Computed values

[AM05] ZrLiNaF6 (P312) (remark: doubtful: it includes the strain energy of another functional's geometry): E_mix (ref. Na2ZrF6 and Li2ZrF6, both P-31m) = 13.16 meV atom⁻¹